{"compound": "CsC2O2", "space_group": "C2/m", "system": "(111) surface, ending in O over C", "method": "r²SCAN", "O surface-atom displacement along the outward normal, referenced to the slab center [Å]": -0.21}
{"compound": "Sc2TeSe2", "space_group": "Immm, no. 71", "system": "native Te interstitial", "method": "HSE06", "acceptor ionization energy (−1/0) [eV]": 1.33, "(−1/0) CTL below the CBM [eV]": 0.01}
{"compound": "monoclinic HfO2", "space_group": "P2_1/c, no. 14", "system": "Ti-for-Hf substitution next to a C-for-O substitution", "method": "HSE06", "remark": "C_O–Ti_Hf(+6) may not be converged", "(+4/+6) CTL above the VBM [eV]": 2.11, "(+4/+6) CTL below the CBM [eV]": 3.58}
{"compound": "Ta4SiC2", "space_group": "Cmcm, no. 63", "method": "r²SCAN", "heat of formation [eV per atom]": -0.63}
{"compound": "Pb(OH)Cl", "space_group": "C2/m, no. 12", "system": "Cl vacancy defect", "method": "DD-RSH-CAM", "remark": "further charges may be stable", "(−1/+1) CTL above the VBM [eV]": 3.95, "(−1/+1) CTL below the CBM [eV]": 0.66}
{"compound": "Li4PbO4", "space_group": "Cmcm", "system": "(111) surface, ending in O over 3 Li", "method": "r²SCAN", "energy of filled surface states above the top of the valence band [eV]": 0.25, "half the trace of the surface stress tensor (tensile positive) [N/m]": -0.5}
{"compound": "α-quartz SiO2", "space_group": "P3221", "system": "Al on Si's site next to Mg on Si's site", "method": "HSE06", "remark": "the host may rearrange around Al_Si–Mg_Si(+2); shallow levels aren't counted", "highest stable q [e]": 2}
{"compound": "bixbyite Y2O3", "system": "F–vacancy pair moving on the O sublattice, triply positive", "method": "r²SCAN", "remark": "The guest and the vacancy have formal charges of one sign, so they may repel, and be kept together only by the definition; this method missed its lab check", "ΔE_m for three-dimensional migration [eV]": 1.11}
{"compound": "ScTaO4", "space_group": "Pnc2, no. 30", "system": "Ta-on-Sc antisite, in the growth limit that most favours this defect", "method": "r²SCAN with HSE06 band edges", "remark": "further charges may be stable", "formation energy E_f of the defect with charge +2 for a Fermi level at the top of the valence band [eV]": -8.09, "formation energy E_f of the defect with charge +1 for a Fermi level at the top of the valence band [eV]": -3.78, "formation energy E_f of the defect with charge 0 for a Fermi level at the top of the valence band [eV]": 1.19, "formation energy E_f of the defect with charge -1 for a Fermi level at the top of the valence band [eV]": 5.96, "formation energy E_f of the defect with charge -2 for a Fermi level at the top of the valence band [eV]": 10.87}
{"compound": "GeAsS", "space_group": "Pnna", "system": "Br on S's site", "method": "r²SCAN+rVV10 with HSE06 band edges", "remark": "further charges may be stable", "full width at half maximum of the emission band at 300 K for hole capture at charge -1 [eV]": 0.33}
{"compound": "CaCu2S2", "space_group": "P-3m1", "system": "P on S's site, in the growth that favours it most", "method": "r²SCAN with HSE06 band edges", "defect formation energy E^f for a mid-gap Fermi level [eV]": 0.91}
{"compound": "CeNCl", "space_group": "R-3m, no. 166", "method": "r²SCAN+rVV10", "shortest Ce–N distance [Å]": 2.28, "shortest Ce–Cl distance [Å]": 2.88}
{"compound": "GaAsO4", "space_group": "C2221", "system": "(011) surface, ending in half a plane of O over O", "method": "r²SCAN", "energy of filled surface states above the top of the valence band [eV]": 1.27, "half the trace of the surface stress tensor (tensile positive) [N/m]": 0.5}
{"compound": "kyanite-type Al2GeO5", "space_group": "P-1", "system": "interstitial Ge", "method": "r²SCAN with HSE06 band edges", "remark": "further charges may be stable", "(+2/+4) CTL above the VBM [eV]": 3.30, "(+2/+4) CTL below the CBM [eV]": 2.74, "(0/+2) CTL above the VBM [eV]": 4.57, "(0/+2) CTL below the CBM [eV]": 1.47}
{"compound": "C2H3O7PU", "space_group": "P21/c", "method": "r²SCAN+rVV10", "1L electron affinity [eV]": 4.58, "out-of-plane distance between a layer's outermost nuclei [Å]": 9.03, "d_interlayer (bulk) [Å]": 6.78, "minimum interlayer atom–atom distance [Å]": 1.59}
{"compound": "Li4CaB10O16(OH)4", "space_group": "Pnc2, no. 30", "system": "H vacancy defect, Wyckoff site 4c, atomic coordinates 0.32, 0.12, 0.36", "method": "r²SCAN with HSE06 band edges", "remark": "further charges may be stable", "acceptor ionization energy (−1/0) [eV]": 2.08, "(−1/0) CTL below the CBM [eV]": 4.77}